Calculated properties

compound & symmetry & functional & result \\
\hline
RbLi2Mn3SbAs2 & P4/nmm & DFT (r2SCAN) & volume per atom 22.5 Å³/atom \\
orthorhombic HfZr$_3$Pd$_2$ & Fmm2, #42 & DFT (r2SCAN) & formation energy per atom -0.47 eV per atom \\